Computed values

crystal  system  functional  remark  lattice thermal conductivity at 200 K [W/(m K)]  lattice thermal conductivity at 400 K [W/(m K)]  lattice thermal conductivity at 600 K [W/(m K)]
ZB GaAs  interstitial Zn atom (Znᵢ), q = +1, 1 unpaired spin, defect density 1e20 cm⁻³, without phonon-carrier scattering  HSE06 (partly with r2SCAN force constants) + T-matrix and Boltzmann transport  the same calculation in r2SCAN missed its lab check on dopants that give free carriers; the defect's scattering is probably a little low; leaves out scattering by the defect's spin or reorientation; from a small supercell, whose images affect the defect strongly  38.1  21.5  15.1